Calculated properties

[r²SCAN] HfSSe, two-dimensional (2D) nanosheet: E_vac − E_VBM = 6.16 eV
[r²SCAN] Si2CGe [P3m1], (11-20) surface, 3.4 Å film: E_vac − E_VBM = 5.07 eV
[GGA-PBE] Al6C3N2 [R-3m], neutral nitrogen-site vacancy (V_N), 33-atom cell (remark: doubtful): cell spin magnetic moment = 0.052 Bohr magnetons, maximum local spin moment = 0.002 Bohr magnetons
[vdW-DF-cx] Zn6SSe3Te2 [P3m1], neutral Zn vacancy (site 5 of 6), 36-atom cell, from the pure elements (remark: doubtful: it includes the strain energy of another functional's geometry): E_f = 3.12 eV
[r²SCAN] TiSn3S4Se4 [C2/m], neutral selenium-on-tin antisite defect (Se_Sn) (next to 2 S and 4 Se), 24-atom cell, from the pure elements (remark: doubtful: it includes the strain energy of another functional's geometry): E_f = 1.89 eV
[SevenNet-0 (machine-learned potential)] ferroelectric orthorhombic ZrO2, (1 0 0) surface, 10.5 Å film: specific surface energy = 1.02 J m-2; vs observed: ZrO2 (monoclinic, P21/c): mean surface energy 3.4 J/m² (surface enthalpy, anhydrous surface, averaged over facets, calorimetry on nanoparticles)
[r²SCAN] Ca2Sn [Pnma], (0 0 1) surface, 14.4 Å film: electron work function = 3.23 eV
[PBE0@PBE] ordered Ga0.5Al0.5N [P3m1], (11-20) surface, 6.3 Å film: calculated E_g = 4.26 eV
[PBE+D3(BJ)] TiSn2Se6 [C2/m], two-dimensional (2D) nanosheet, 2 layers: electron work function = 5.64 eV
[GGA-PBE] AlB2-type VB2 [P6/mmm], (11-20) surface, 9.0 Å film: mean nearest-neighbour (NN) spacing = 1.900 Å, separation of the film's two opposite outermost atomic planes = 7.526 Å, smallest interatomic separation = 1.689 Å
[GGA-PBE] ZnCdSn2O6 [Cm]: polycrystalline transverse sound velocity = 2.922 km s⁻¹, Debye characteristic temperature from elastic data = 405.1 K
[rVV10] GeSb2Te4 [R3m], sheet, 1 layer (remark: doubtful): electron affinity = 4.29 eV
[GGA-PBEsol] Hf2Zr2C3 [R3m]: ΔH_f = -0.85 eV/atom
[MACE-MPA-0 (machine-learned potential)] Li2ZrTeO6 [R3], neutral tellurium-site vacancy (V_Te), 40-atom cell, from the pure elements: E_f = 13.44 eV
[PBE+D3(BJ)] ordered WS1.75Se0.25 [Pm], neutral sulfur-site vacancy (V_S) (site 1 of 7), 24-atom cell, from the pure elements: E_f = 3.53 eV
[MACE-MPA-0 (machine-learned potential)] Cd3Al2SnO8 [Cm]: isotropic shear modulus μ (Hill approximation) = 40.66 GPa, isotropic Young's modulus in the Voigt–Reuss–Hill (VRH) scheme = 111.3 GPa, ω_max(Γ) of the simulation cell = 648.6 cm⁻¹, polycrystalline Poisson's ratio ν (Hill average) = 0.369, longitudinal acoustic velocity (polycrystalline average) = 5.738 km s⁻¹, polycrystalline transverse sound velocity = 2.616 km s⁻¹
[r²SCAN] Y3C2I [P-3m1], neutral yttrium-site vacancy (V_Y) (6-fold site), 24-atom cell, from the pure elements: E_f = 7.68 eV
[GGA-PBEsol] Mg3SbAs [Cmme] (remark: doubtful: the cell and its end members may not have kept one structure): excess enthalpy over a mechanical mixture of Pn-3m Mg3As2 and Pn-3m Mg3Sb2 = 4.200 meV per atom
[GGA-PBEsol] ordered W0.5Mo0.5N [P3m1]: N(E) within ~0.4 eV of E_F = 0.393 states/eV per atom
[DFT-LDA] GeBi2Sb2Se7 [P3m1], tin atom occupying a bismuth lattice site (Sn_Bi) (site 1 of 2), 1 in 6 (remark: doubtful): cell spin magnetic moment = 0.000 Bohr magnetons, maximum local spin moment = 0.000 Bohr magnetons
[r²SCAN] In2AlAs2Sb [Imm2], tellurium atom occupying an arsenic lattice site (Te_As) (next to 2 Al and 2 In), 25% Te: lattice constant a = 4.543 Å, b-axis lattice constant = 4.376 Å, unit-cell parameter c = 18.41 Å, mean dopant–neighbour distance over the 4 closest atoms = 2.856 Å, volumetric strain based on volume per atom = 6.357 %
[r2SCAN+D3(BJ)] TaWSe4 [P-3m1]: N(E) within ~0.4 eV of E_F = 0.341 states/eV per atom
[revPBE] YFe2Si2 [I4/mmm], (1 0 0) surface, 5.9 Å film (remark: doubtful): N(E) within ~0.2 eV of E_F = 1.215 states/eV per atom
[GGA-PBEsol] CrTiHfN3 [I4mm]: N(E) within ~0.2 eV of E_F = 0.362 states/eV per atom, DOS spin polarization near E_F = -6.08 %, maximum local spin moment = 1.945 Bohr magnetons
[HSE06@PBE] InGaTe5 [I-4]: calculated E_g = 1.28 eV
[PET-OMat-S (machine-learned potential)] Hf2TaW2C5 [C2/m]: atomic volume = 11.4 Å³ per atom
[vdW-DF-cx] BiSbTe3 [R3m], two-dimensional (2D) nanosheet, 1 layer: E_vac − E_VBM = 5.16 eV
[GGA-PBEsol] Nb2WVO8 [Cmm2] (remark: not the ground state): bulk modulus B = 255 GPa
[PBE+D3(BJ)] BiSbSeTe2 [R3m]: isotropic shear modulus μ (Hill approximation) = 24.64 GPa, isotropic Young's modulus in the Voigt–Reuss–Hill (VRH) scheme = 61.09 GPa, C11 = 83.00 GPa, C12 = 20.08 GPa, C13 = 26.51 GPa
[WC] A15 Nb3Al [Pm-3n]: N(E) within ~0.4 eV of E_F = 1.311 states/eV per atom
[GGA-PBE] NiCuAl [Imm2]: atomic volume = 12.2 Å³ per atom
[GGA-PBEsol] PbSnSe2 [P4/nmm] (remark: doubtful: it includes the strain energy of another functional's geometry): ΔH_f = -0.48 eV/atom